Computed values

With B3LYP-D4/C-PCM, we obtain for the first intermediate in the aqueous cleavage of the Al-O bond of [Al(OH)3-OSi(OH)3]⁻ (a cluster model of a silicate of Al) by HF2⁻ (3 further explicit waters, etchant at 1 mol/L, a path on which the metal first binds the new group; at this point: with the bond whole and a new group other than water on the metal) (remark: continuum solvation is poor at so high a charge) a length of the Al–O bond to the leaving group of 1.740 Å, an Al-F bond length (entering group) of 1.717 Å and an entering group–reaction centre–leaving group bond angle of 108 deg.